First-principles data

When Hf3OS5 (space group P21/m) is calculated with r2SCAN+rVV10, the incompressibility is 52 GPa.

We ran r2SCAN+rVV10 on Zn$_{2}$BeSe$_{3}$ (space group #44) and found that its total magnetic moment per atom is 0.00 μB/atom.

When HgSn$_{2}$As$_{2}$ (space group #166) is calculated with r2SCAN+rVV10, from the Fermi surface, the mean free-carrier plasma frequency ω$_{pl}$ is 5.33 eV.

We ran r²SCAN on CaZn$_{2}$Ge$_{2}$ (space group #12) and found that its E$_{form}$ is -0.38 eV/atom.

When Cu2MgO3 (space group Pmmn) is calculated with Boltzmann equation in the hybrid HSE06 (remark: without scattering by spins), the κ$_{L}$ anisotropy (max/min) at 300 K from the HSE06 phonon BTE is 1.75, the smallest eigenvalue of κ$_{lat}$ (HSE06, phonon BTE, T = 300 K) is 12.60 W/mK and the mean phonon thermal conductivity at 300 K from Boltzmann transport with the HSE06 hybrid functional is 17.06 W/mK.

When Ge4O7F (space group Imm2) is calculated with r²SCAN, the E$_{form}$ is -1.70 eV/atom.

We ran r2SCAN+rVV10 on BaScSb (space group #129) and found that its mass density is 5.15 g/cm³, its energy relative to competing phases is 62 meV per atom, its cohesive energy (E$_{coh}$) is 4.06 eV/atom and its electronic density of states at the Fermi level N(E$_{F}$) is 0.57 per eV per atom.

We ran r²SCAN on LiAgSb (space group F-43m) and found that its electron-phonon resistivity at 300 K is 12.9 micro-ohm cm.

We ran r2SCAN0, of the electrons alone, at long wavelengths on Na$_{4}$Hf$_{3}$O$_{7}$(O$_{2}$) (space group #19) and found that its optical refractive index is 1.729 and its refractive index anisotropy (Δn) is 0.015.

When PtCu$_{5}$Zn$_{3}$ (space group #44) is calculated with r²SCAN, the ρ$_{ph}$(300 K) along the best-conducting direction (r2SCAN) is 5.92 micro-ohm cm, the r2SCAN electrical resistivity anisotropy ratio (max/min) is 1.33, the phonon-limited resistivity at 77 K from the Ziman formula (r2SCAN) is 1.24 micro-ohm cm, the temperature coefficient of the phonon-limited resistivity at 300 K in r2SCAN is 0.352 % per K, the Drude transport lifetime τ$_{tr}$ at T = 300 K is 12.7 fs and the unscreened plasma frequency ω$_{p}$ from the r²SCAN functional is 7.56 eV.

We ran strained cells' levels (r2SCAN, without spin-orbit coupling) on Sc3Au3Sb4 (space group I-43d) (temperature: 600, bands: hse06, carriers: holes, doping: 19) and found that its hole deformation potential is 0.6 eV.

When Mo$_{2}$Tc$_{5}$Ge$_{2}$ (space group #63) is calculated with r²SCAN, the E$_{form}$ is -0.07 eV/atom.

We ran r²SCAN on SbPO$_{4}$ (antimony orthophosphate) (space group #141) and found that its E$_{form}$ is -1.89 eV/atom.

We ran r²SCAN on a (103)-oriented MgCdZnAs$_{2}$ surface (space group #142) and found that its specific surface energy is 0.61 J/m^2.

When Ti$_{2}$Nb (space group #164) is calculated with r2SCAN+rVV10, the incompressibility is 123 GPa.

We ran r2SCAN+rVV10 on SrAgAs (space group P63/mmc) (temperature: 300, grain: 50) and found that its c-axis phonon thermal conductivity κ$_{ph}$ at T = 300 K (Boltzmann transport equation, r²SCAN meta-GGA) is 2.27 W/mK and its κ$_{lat}$ of a polycrystal with 50 nm grains normalised to the single-crystal value (vdW-corrected r2SCAN, T = 300 K) is 65 %.